Simulation summary

Task: estimate the r2SCAN+rVV10 result for Tl9SmTe6 (space group I4/m) (remark: 4f levels left out).
Answer: convex hull distance ΔE_hull 0.0 meV per atom, crystal density 8.77 g cm⁻³ and DFT+SOC formation energy -0.528 eV atom⁻¹

Task: estimate the r2SCAN+rVV10 result for Dy2PmS6Tl3 (space group C2/m).
Answer: occupation n_6s per Tl atom 1.9, occupied Tl 6s band centre relative to the VBM -4.58 eV, occupation n_6p per Tl atom 0.9, occupation n_5d per Pm atom 1.8, occupation n_5d per Dy atom 1.8 and occupation n_3p per S atom 4.7

Q: What does r²SCAN give for Ag3Au2Ca (space group C2/m)?
A: The plasma frequency ωp is 5.02 eV, the r.m.s. Fermi speed is 8.29 ×10⁵ m/s, the ρλ is 17.1 ×10⁻¹⁶ Ω m², the smallest intraband plasma frequency is 3.80 eV, the largest principal value of ωp is 5.57 eV and the electrical resistivity times electron mean free path (ρ·λ) for transport along the best axis is 14.4 ×10⁻¹⁶ Ω m².

Q: What does r2SCAN+U+rVV10 give for Cl8Cu2NaZr (space group P-1)?
A: The paramagnetic Curie–Weiss temperature is 387 K.

Task: estimate the r²SCAN result for 121Sb Mössbauer spectroscopy of AlMg14Sb (space group P-6m2).
Answer: Sb isomer shift relative to InSb -0.96 mm/s, Sb quadrupole coupling constant -3.18 mm/s, Vzz at the Sb nucleus 7.26 ×10²¹ V/m² and quadrupole asymmetry parameter for antimony 0.00

Q: What does r²SCAN give for InZn28 (space group I-43m)?
A: The partial DOS of Zn 3d states at EF per eV and Zn atom is 0.007, the partial DOS of In 5s states at EF per eV and In atom is 0.12 and the partial DOS of In 5p states at EF per eV and In atom is 0.19.

Q: What does r2SCAN+rVV10 give for AuTe2Y (space group Ima2)?
A: The rigidity modulus is 28.5 GPa, the Young's modulus is 72.0 GPa, the ν is 0.26, the crystal density is 8.19 g cm⁻³, the bulk modulus (K) is 48.2 GPa and the universal elastic anisotropy index is 0.96.

Q: What does r²SCAN give for SrPd2F8 (space group C2/m)?
A: The elastic stiffness C44 is 18.2 GPa, the elastic stiffness C55 is 14.7 GPa, the elastic stiffness C66 is 6.5 GPa, the elastic stiffness C15 is -19.7 GPa, the elastic stiffness C25 is 8.2 GPa and the elastic stiffness C35 is -13.7 GPa.

Q: What does r²SCAN give for Co4Ga3Nb (space group R-3m)?
A: The plasma frequency ωp is 2.98 eV, the r.m.s. Fermi speed is 3.38 ×10⁵ m/s, the ρλ is 20.6 ×10⁻¹⁶ Ω m², the smallest intraband plasma frequency is 2.42 eV, the largest principal value of ωp is 3.23 eV and the electrical resistivity times electron mean free path (ρ·λ) for transport along the best axis is 17.3 ×10⁻¹⁶ Ω m².

Task: estimate the r²SCAN result for Ag2Mg3Rh (space group P-3m1).
Answer: Re εr at 633 nm wavelength -10 and Im(ε) at 633 nm 9.6

Task: estimate the r²SCAN result for SrNiRhCu (space group R3m).
Answer: average volume of strontium atoms by Bader partitioning 20.2 Å^3, average volume of nickel atoms by Bader partitioning 17.9 Å^3, average volume of rhodium atoms by Bader partitioning 23.1 Å^3 and average volume of copper atoms by Bader partitioning 17.3 Å^3

Q: What does r²SCAN give for MoRu (space group C2/m)?
A: The occupation n_4d per Mo atom is 5.1, the DOS-weighted average of E − EF over occupied Mo 4d states is -2.67 eV, the occupation n_4d per Ru atom is 7.2 and the DOS-weighted average of E − EF over occupied Ru 4d states is -2.87 eV.

Q: What does r²SCAN give for PaS3Sr (space group Pnma)?
A: The electron band mass is 12.00 m0.

Task: estimate the r²SCAN result for Pd5Pt6Zn (space group Immm).
Answer: average volume per atom 15 Å³ per atom

Q: What does r²SCAN give for MnSbZn (space group P21/m)?
A: The occupation n_5p per Sb atom is 4.2 and the DOS-weighted average of E − EF over occupied Sb 5p states is -3.58 eV.

Task: estimate the r2SCAN+U result for Na3Li3CoCl8 (space group R-3m).
Answer: effective mass of holes in the a–b plane 2.5 m0 and effective hole mass along the crystallographic c axis 4.6 m0

Task: estimate the r²SCAN result for IrO6PtZn (space group P-31c).
Answer: paramagnetic Curie–Weiss temperature -153 K

Task: estimate the HSE result for Br3C2Gd4 (space group Pnma).
Answer: calculated band gap Eg 0.0 eV

Q: What does r2SCAN + spin-orbit coupling give for KLi2BN2 (space group I4/mmm)?
A: The hole-band spin splitting is 0.00 meV, the linear spin-splitting coefficient for holes is 0.00 eV Å, the conduction-band spin splitting is 0.00 meV and the spin-splitting parameter α of the conduction band is 0.00 eV Å.

Task: estimate the r2SCAN+rVV10 result for AuLa5Se4 (space group Immm).
Answer: average partial charge on lanthanum by Bader partitioning 1.57 e, average partial charge on gold by Bader partitioning -1.85 e and average partial charge on selenium by Bader partitioning -1.50 e

Q: What does r²SCAN give for Zr6Cu5Al (space group Immm)?
A: The ΔEf is -0.2 eV atom⁻¹.

Task: estimate the r²SCAN result for O12Tl2W3Zr (space group R-3m).
Answer: effective mass of holes in the a–b plane 4.5 m0 and effective hole mass along the crystallographic c axis 1.5 m0

Q: What does r2SCAN+rVV10 give for Y2ZnSb (space group Amm2)?
A: The unscreened Drude ħω_p is 3.11 eV, the lowest unscreened intraband plasma energy over electric-field directions is 2.23 eV, the lowest bulk plasmon energy is 13.67 eV, the fraction of incident sunlight absorbed by an opaque specimen is 56 %, the luminous transmittance of a 10 nm thick film is 40 % and the hyperbolic spectral bandwidth Δ(ħω) is 0.00 eV.

Task: estimate the r2SCAN+rVV10 result for Li3BiO(OH)4·2H2O (space group P-1).
Answer: DOS effective mass m*_DOS (holes) 11 m0, NV (300 K) 8.6e+20 per cm³ and energy separation between the two highest valence bands 0.03 eV